Calculated properties

At the r2SCAN+U level, AgVO3 (Pnma) shows a computed least direct gap of 1.99 eV.
According to PBE, Ti2MoSi6 (C222) (compare: mixture) has a volume in PBE of 13.93 Å³ per atom and a formation energy in PBE of -0.543 eV per atom.